Simulation summary

amorphous InGaZnO4 of low density (5.53 g/cm³), O atom (neighbours Ga at 1.80 Å (which has 3 O), Zn at 2.20 Å (5 O), In at 2.22 Å (5 O), In at 2.40 Å (6 O); 2.51 Å from the defect) at an O vacancy (charge +2; the missing O was bonded to 2 In, 1 Ga and 1 Zn; nearest metals Ga at 2.2 Å, In at 2.3 Å, In at 2.6 Å, Zn at 3.7 Å and Zn at 3.7 Å)
functional: LAK ΔSCF on r2SCAN geometries
remark: not checked against measurements; a learned potential made the glass; includes a lasting rearrangement of the glass; without the cell's charged background, about 0.2 eV higher per unit of positive charge
XPS chemical shift ΔE$_{b}$ of the O 1s level relative to its mean in the defect-free film: 0.63 eV

low quartz (SiO$_{2}$), defect pair of O-site N and the H interstitial, charge 0, atom: O with 2 Si at 1.62 Å, 2.3 Å from the defect
functional: r2SCAN ΔSCF
remark: such values missed their lab check
O 1s BE shift vs. pristine crystal: 0.15 eV
initial-state component of the oxygen 1s XPS chemical shift, referenced to the defect-free host: 0.22 eV
final-state relaxation contribution to the O 1s BE shift from the perfect-lattice value: -0.07 eV

a-InZnO (In:Zn = 1:5), O atom (neighbours Zn at 1.91 Å (which has 4 O), Zn at 2.00 Å (4 O), Zn at 2.01 Å (4 O), Zn at 2.05 Å (4 O)), melt-quench model no. 2, without defects
functional: LAK ΔSCF on r2SCAN geometries
remark: not checked against measurements; a learned potential made the glass
XPS chemical shift ΔE$_{b}$ of the O 1s level relative to its mean in the defect-free film: -0.23 eV

pristine p(2×2)-reconstructed Si(100) with buckled dimers, O atom (bonded to C, and to Si of the surface; O-C 1.31 Å, O-surface Si 1.83 Å) of intact adsorbed Cr(CO)6, θ = 0.85 nm⁻²
functional: r2SCAN ΔSCF on r2SCAN+rVV10 geometries
remark: not checked against measurements; less sure, as electrons probably drifted into a level that the hole pulls down
O 1s CLS vs. C-bonded O in gas-phase Cr(CO)$_{6}$: -2.60 eV
screening term in ΔE$_{B}$(O 1s) relative to C-bound O in Cr(CO)$_{6}$(g): -2.36 eV

bare RuAl(110), O atom (bonded to Al and 2 Ru of the surface; one of 3 alike) of reacted O3 (split into 3 × O (on Al and Ru)), coverage 1.00 per nm²
functional: RPBE ΔSCF on r2SCAN+rVV10 geometries
remark: not checked against measurements; other products may be lower
O 1s binding energy plus the adsorbate-free surface's work function, minus the same level's binding energy for O bonded to O in gas-phase O$_{3}$: -7.22 eV

model of the nitrided Si(110)–SiO$_{2}$ interface, O atom (bonded to 2 Si at 1.62 Å with an angle of 163°; 3.1 Å from the defect's centre; 0.7 Å into the amorphous SiO2 from the interface) at a Si dangling bond (backed by three Si, a centre of the Pb family) (charge +1; 1.1 Å into the Si from the interface) in a stack
functional: HSE06 ΔSCF
remark: atoms' shifts narrowly missed their lab check; one small model of the interface
O 1s core-level shift (CLS) referenced to the same atom in the defect-free cell: 0.47 eV

model 2 of an amorphous SiO$_{2}$ film on amorphous InGaZnO$_{4}$, O atom (bonded to 2 Ga at 1.86 to 1.96 Å and 1 Zn at 1.93 Å; 3.1 Å from the defect's centre; 3.4 Å into the amorphous InGaZnO4 from the interface) at an O vacancy with added 2 F (charge 0; 2.9 Å into the amorphous InGaZnO4 from the interface) in a stack
functional: PBEsol ΔSCF on HSE06 geometries
remark: atoms' shifts narrowly missed their lab check; one small model of the interface; includes a wider rearrangement of the stack
O 1s core-level shift (CLS) referenced to the same atom in the defect-free cell: -0.65 eV
initial-state term of ΔE$_{B}$(O 1s) relative to the same atom in the defect-free model: -0.90 eV
final-state component of the O 1s CLS vs. the same atom in the defect-free cell: 0.25 eV

a-HfO$_{2}$/a-SiO$_{2}$ between TiN(001) electrodes with 1.7 extra O atoms per nm², O atom (bonded to 4 Hf at 2.08 to 2.49 Å; 3.6 Å from the defect's centre; 4.1 Å into the amorphous HfO2 from the electrode's outer plane) at interstitial N (2.1 Å into the amorphous HfO2 from the electrode's outer plane) in a stack
functional: LAK ΔSCF on r2SCAN geometries
remark: atoms' shifts narrowly missed their lab check; one small model of the interface; includes a wider rearrangement of the stack; the shift's zero is unsure by a few tenths of an eV
ΔBE(O 1s) vs. the defect-free a-HfO$_{2}$ average at 3–5.5 Å from the metal: -0.49 eV

amorphous Al2O3 with 7.2 OH per nm², O atom (bonded to H and C, and to Al of the surface) of intact adsorbed iPrOH, coverage 0.90 per nm²
functional: HSE06 ΔSCF on r2SCAN+rVV10 geometries
remark: not checked against measurements; one small patch, and a learned potential made the glass; the surface is metastable, as it has a lower form
core-level O 1s binding-energy shift (relative to O bonded to H and C in gaseous iPrOH): 0.98 eV

amorphous indium gallium zinc oxide with an atomic ratio of In:Ga:Zn = 4:2:3, O atom (neighbours Ga at 1.93 Å (which has 5 O), Zn at 1.98 Å (4 O), In at 2.20 Å (6 O), In at 2.26 Å (5 O); 2.48 Å from the defect) at an O vacancy holding one H (charge +1; as H on metal; the missing O was bonded to 3 In and 1 Zn; nearest metals In at 2.1 Å, In at 2.3 Å, Zn at 2.3 Å, In at 2.4 Å and Zn at 3.2 Å)
functional: LAK ΔSCF on r2SCAN geometries
remark: not checked against measurements; a learned potential made the glass; without the cell's charged background, about 0.2 eV higher per unit of positive charge
XPS chemical shift ΔE$_{b}$ of the O 1s level relative to its mean in the defect-free film: -0.05 eV

HfO$_{2}$/SiO$_{2}$ (IL)/Si(001), O atom (bonded to 1 Si at 1.64 Å and 1 As at 1.83 Å with an angle of 147°; bonded to the added As; at the Si/SiO2 interface at the channel's upper face) at a Si dangling bond (backed by two Si and one O) with As in place of the Si (charge 0; 0.5 Å into the Si from the Si/SiO2 interface at the channel's upper face) in a stack
functional: PBEsol ΔSCF on HSE06 geometries
remark: atoms' shifts narrowly missed their lab check; one small model of the interface
O 1s core-level shift (CLS) referenced to the same atom in the defect-free cell: -0.51 eV
initial-state term of ΔE$_{B}$(O 1s) relative to the same atom in the defect-free model: -0.09 eV
final-state component of the O 1s CLS vs. the same atom in the defect-free cell: -0.42 eV

amorphous In-Ga-Zn oxide (In:Ga:Zn = 2:1:1), O atom (neighbours Ga at 1.84 Å (which has 3 O), Ga at 1.85 Å (4 O), In at 2.32 Å (5 O); 2.38 Å from the defect) at an O vacancy holding one H (charge -1; as H on metal; the missing O was bonded to 1 In, 1 Ga and 2 Zn; nearest metals In at 1.8 Å, Zn at 2.0 Å, Zn at 2.3 Å, Ga at 2.7 Å and Ga at 3.5 Å)
functional: r2SCAN ΔSCF
remark: not checked against measurements; a learned potential made the glass; it may ionize in a larger cell; metals trap two of the electrons, and in HSE06 such forms are almost never as stable as charge +1; without the cell's charged background, about 0.2 eV higher per unit of positive charge
XPS chemical shift ΔE$_{b}$ of the O 1s level relative to its mean in the defect-free film: -0.14 eV

clean TiN(100), O atom (bonded to 2 O) of intact adsorbed O3, θ = 0.86 nm⁻²
functional: RPBE ΔSCF on r2SCAN+rVV10 geometries
remark: not checked against measurements; at best metastable, as a reacted form is lower
core-level O 1s binding-energy shift (relative to O bonded to 2 O in gaseous O3, after adding the adsorbate-free surface's work function): -11.60 eV

W(110)/amorphous HfO$_{2}$/W(110) stack, O atom (bonded to 2 Hf at 1.98 to 2.00 Å and 1 W at 2.12 Å; 2.2 Å into the amorphous HfO2 from the electrode's outer plane) in a stack
functional: LAK ΔSCF on r2SCAN geometries
remark: atoms' shifts narrowly missed their lab check; one small model of the interface; the stack has a lower, rebuilt form; the shift's zero is unsure by a few tenths of an eV
O 1s binding energy shift relative to the average in amorphous HfO$_{2}$ at 3 to 5.5 Å from the metal: 0.11 eV

amorphous indium gallium zinc oxide with an atomic ratio of In:Ga:Zn = 1:3:2, hydroxyl's O at interstitial H (charge +1)
functional: LAK ΔSCF on r2SCAN geometries
remark: a learned potential made the glass; without the cell's charged background, about 0.2 eV higher per unit of positive charge
average O 1s binding energy shift of 21 sites with respect to the O average in the defect-free film: 1.63 eV
XPS binding-energy shift of O 1s from the oxygen average in the defect-free film (lowest value among 21 sites): 0.98 eV
O 1s binding energy minus its mean over O atoms in the defect-free film, highest of 21 sites: 2.43 eV
relative O 1s binding energy (O mean in the defect-free film set to zero), mean across the 4 sites with 1 In + 1 Ga coordination: 1.53 eV
average O 1s binding energy shift of the 3 O atoms coordinated by 1 In, 1 Ga and 1 Zn, with respect to the O average in the defect-free film: 1.89 eV
relative O 1s binding energy (O mean in the defect-free film set to zero), mean across the 3 sites with 1 In + 2 Zn coordination: 1.39 eV

bare Cu(111), O atom (bonded to S, and to Cu of the surface) of intact adsorbed MeSO3H, coverage 1.14 per nm²
functional: RPBE ΔSCF on r2SCAN+rVV10 geometries
remark: not checked against measurements
core-level O 1s binding-energy shift (relative to O bonded to S in gaseous MeSO3H, after adding the adsorbate-free surface's work function): -1.54 eV